trigonal CsNO2 (P3_121) / r2SCAN shifted to the HSE06 gap / absorption threshold for vertical transitions at α = 1 μm⁻¹ 4.46 eV / calculated optical absorption onset relative to Eg 0.16 eV / absorption threshold for vertical transitions at α = 10 μm⁻¹ 6.46 eV / absorption coefficient at 589 nm from direct transitions 0.00 per μm / maximum theoretical PV efficiency for a 0.5-micrometer-thick absorber (direct absorption only) 0.0 %
orthorhombic NiP2V (Pnma) / r²SCAN / ΔEf -0.7 eV atom⁻¹
orthorhombic CoScSi (Pnma) / r²SCAN / modulus of rigidity 89.4 GPa / Young's modulus 217 GPa / negative ratio of transverse to axial strain 0.21 / mass density 5.04 g/cm^3 / bulk modulus (K) 126 GPa / universal anisotropy index A^U 0.49
Fe6RhPt (P4/mmm) / r²SCAN / spontaneous magnetization 2.16 T / spin polarisation P(EF) -49 %
tetragonal Cu2RhZn (I-4m2) / r²SCAN / average volume per atom 13 Å³ per atom
tetragonal Ag2Ga2Sr (I4/mmm) / r²SCAN / Sr 4d PDOS at EF (states/eV/Sr atom) 0.53 / Ag 4d PDOS at EF (states/eV/Ag atom) 0.074 / Ga 4s PDOS at EF (states/eV/Ga atom) 0.055 / Ga 4p PDOS at EF (states/eV/Ga atom) 0.59
Th3P4-type As4Pa3 / r²SCAN / electric field gradient Vzz at As -1.65 ×10²¹ V/m² / (Vxx − Vyy)/Vzz at the As site 0.00 / size of the As NMR quadrupolar coupling CQ 12.4 MHz / highest nuclear quadrupole resonance frequency of arsenic 6.19 MHz
skutterudite Co2Ge3S3 (R-3) / r2SCAN shifted to the HSE06 gap / static refractive index n(0) 3.74 / electronic part of the relative permittivity (εel) 14.0 / real part of the complex refractive index at 589 nm 4.67 / Δn(λ → ∞) 0.017 / birefringence Δn at 589 nm 0.074 / absorption threshold for vertical transitions at α = 1 μm⁻¹ 1.46 eV